DFT results

| compound | case | functional | remark | result |
|---|---|---|---|---|
| amorphous InGaZnO₄ | In atom (with a share of the trapped electrons; neighbours O at 2.13, 2.19, 2.38 and 2.61 Å; nearest metal Zn at 2.94 Å; 2.87 Å from the defect) at interstitial H (charge -1; as a hydroxyl; nearest metals Ga at 2.4 Å, Ga at 2.6 Å, Zn at 2.9 Å, In at 2.9 Å and Zn at 3.0 Å) | LAK ΔSCF on r2SCAN geometries | not checked against measurements; a learned potential made the glass; it may ionize in a larger cell; metals trap two of the electrons, and in HSE06 such forms are almost never as stable as charge +1; includes a lasting rearrangement of the glass; without the cell's charged background, about 0.2 eV higher per unit of positive charge | In 3d core-level shift (CLS) from the mean In binding energy in the pristine film -0.95 eV |
| amorphous In₂O₃ | In atom (with a share of the trapped electrons; neighbours O at 2.08, 2.12, 2.31 and 2.39 Å; nearest metal In at 2.80 Å; 1.97 Å from the defect) at an O vacancy (charge 0; the missing O was bonded to 4 In; nearest metals In at 1.8 Å, In at 2.0 Å, In at 2.6 Å, In at 3.0 Å and In at 3.7 Å) | r2SCAN ΔSCF | not checked against measurements; a learned potential made the glass; it may ionize in a larger cell | In 3d core-level shift (CLS) from the mean In binding energy in the pristine film -0.16 eV |
| a-Al₂O₃/a-In₃GaZn₂O₈ stack | In atom (bonded to 6 O at 2.07 to 2.46 Å; 3.1 Å from the defect's centre; 1.4 Å into the amorphous In3GaZn2O8 from the interface) at interstitial H (charge +1; 1.2 Å into the amorphous Al2O3 from the interface) in a stack | r2SCAN ΔSCF on HSE06 geometries | atoms' shifts narrowly missed their lab check; one small model of the interface; includes a wider rearrangement of the stack | In 3d BE shift (reference: mean peak position inside the amorphous In₃GaZn₂O₈, defect absent) 0.64 eV |